First-principles data

(101)-oriented alpha-cristobalite SiO2 with 4.9 surface NH2 sites per nm², band of the antisymmetric N-H stretch of NH2 bonded to Si (2 modes per cell) at the reacting site after the step N-H* + HfCl4 → N-HfCl3* + HCl, 1.6 nm² surface cell
functional: r2SCAN+rVV10
remark: not checked against measurements; one of several forms of this termination; the product may have lower forms
out-of-plane IR intensity per cell: 5.2 km/mol